Task: estimate the r2SCAN+rVV10 with HSE06 band edges result for the ZnV2O6 (001)/Si (111) heterointerface, fit 4.
Answer: E_v(film) - E_v(substrate) -2.58 eV and E_c(film) - E_c(substrate) -0.109 eV

Q: What does r2SCAN+rVV10 give for the Ca-terminated CaTiO3 (010)–Cd (0001) interface (remark: this method failed a lab check: a work of adhesion's change between two substrates)?
A: The work of separation is 0.650 J/m^2 and the work of adhesion (capped at twice the metal surface energy) is 0.649 J/m^2.

Task: estimate the r2SCAN+rVV10 result for Cmcm CaAg(001) on P-4m2 InGaSb2(100) [zincblende (110)] (remark: this method failed a lab check: work of separation).
Answer: work of separation 1.39 J/m^2

Q: What does r2SCAN+rVV10 give for BaO (100) grown on BP (100)?
A: The minimum interfacial distance is 1.35 Å and the interface dipole barrier is -3.40 eV.

Task: estimate the r2SCAN+rVV10 with HSE06 band edges result for TbAs (100)/Na2PtO2 (001), fit 2 (remark: this method failed a lab check: a barrier's change between two metals on one substrate; 4f levels left out).
Answer: barrier height Φ_Bn 1.61 eV and barrier height Φ_Bp 1.57 eV

Q: What does r2SCAN+rVV10 give for Sr3SnO (100) grown on IrGe (001)?
A: The work of separation is 2.05 J/m^2, the minimum interfacial distance is 1.92 Å and the Φ(film) − Φ(substrate) is -1.79 eV.

Task: estimate the r2SCAN+rVV10 with HSE06 band edges result for the YInO3 (10-10)/InAs (100) heterointerface.
Answer: E_v(film) - E_v(substrate) -2.66 eV and E_c(film) - E_c(substrate) 0.621 eV

Task: estimate the r2SCAN+rVV10 with HSE06 band edges result for the corundum-structured In2O3 (01−12)–Cu (111) interface.
Answer: barrier height Φ_Bn -0.0308 eV

Q: What does DFT (r2SCAN) give for the MoSi2–BP (110) interface?
A: The interfacial energy σ is 2.18 J/m^2.

Q: What does r2SCAN+rVV10 give for I4/m Nb4N5(100) on P63/mmc Ru(10-10)?
A: The work of separation is 3.44 J/m^2, the minimum interfacial distance is 2.01 Å and the Φ(film) − Φ(substrate) is -1.67 eV.

Task: estimate the DFT (r2SCAN) result for Ni3Hf on amorphous HfO2 (remark: a learned potential made the glass).
Answer: separated-electrode WF 3.96 eV and unrelaxed work of adhesion 2.76 J/m^2

Q: What does r2SCAN+rVV10 with HSE06 band edges give for Tm (0001)/Ca3SiO (110) (remark: this method failed a lab check: a barrier's change between two metals on one substrate; 4f levels left out)?
A: The barrier height Φ_Bn is 0.885 eV and the barrier height Φ_Bp is -0.331 eV.

Q: What does r2SCAN+rVV10 give for Pa-3 RuSe2(100) on Fm-3m SrS(100)?
A: The work of separation is 0.714 J/m^2, the minimum interfacial distance is 3.02 Å and the interface dipole barrier is 1.13 eV.

Q: What does r2SCAN+rVV10 with HSE06 band edges give for PtSe2 (0001)/SnO2 (100) (remark: this method failed a lab check: a barrier's change between two metals on one substrate)?
A: The barrier height Φ_Bn is -0.253 eV and the barrier height Φ_Bp is 3.11 eV.

Q: What does r2SCAN+rVV10 with HSE06 band edges give for P-3m1 Ag2BaS2(0001) on Fd-3m Si(100), fit 3?
A: The E_v(film) - E_v(substrate) is -1.28 eV and the E_c(film) - E_c(substrate) is -0.409 eV.

Q: What does r2SCAN+rVV10 with HSE06 band edges give for the TiO2 (112) [I41/amd]/SiGe (110) heterointerface, fit 2?
A: The E_v(film) - E_v(substrate) is -3.48 eV and the E_c(film) - E_c(substrate) is -0.892 eV.

Q: What does r2SCAN+rVV10 give for P-3m1 Ta2C(01-11) on Fd-3m LiGa(110)?
A: The work of separation is 2.21 J/m^2, the minimum interfacial distance is 2.04 Å and the Φ(film) − Φ(substrate) is 0.484 eV.

Task: estimate the r2SCAN+rVV10 with HSE06 band edges result for C2/m In2Ge2O7(110) on R-3m NaYS2(0001).
Answer: E_v(film) - E_v(substrate) -3.04 eV and E_c(film) - E_c(substrate) -2.35 eV

Q: What does r2SCAN+rVV10 give for Mo (110) grown on TmMg (110), fit 2?
A: The work of separation is 3.35 J/m^2, the minimum interfacial distance is 2.75 Å and the Φ(film) − Φ(substrate) is 0.987 eV.

Q: What does r2SCAN+rVV10 with HSE06 band edges give for the SiC (110) [F-43m]/tetragonal GeO2 (110) heterointerface?
A: The E_v(film) - E_v(substrate) is 1.95 eV and the E_c(film) - E_c(substrate) is 0.426 eV.

Task: estimate the r2SCAN+rVV10 result for SrO2 (001) grown on ZnO (10-10).
Answer: work of separation 0.735 J/m^2, minimum interfacial distance 2.12 Å and interface dipole barrier -0.904 eV

Task: estimate the r2SCAN+rVV10 result for InGaN2 (010) [wurtzite (10-10)] grown on AlInN2 (010) [wurtzite (10-10)].
Answer: work of separation 3.81 J/m^2, minimum interfacial distance 2.15 Å and interface dipole barrier 0.105 eV

Q: What does r2SCAN+rVV10 with HSE06 band edges give for 1L-CF/1L-CdI2 (remark: this method failed a lab check: barrier for holes)?
A: The E_v(bottom layer) - E_v(top layer) is 2.37 eV.

Task: estimate the r2SCAN+rVV10 result for Im-3m Li(110) on Cmmm Ta5B6(111).
Answer: work of separation 2.45 J/m^2, minimum interfacial distance 2.18 Å and Φ(film) − Φ(substrate) -1.14 eV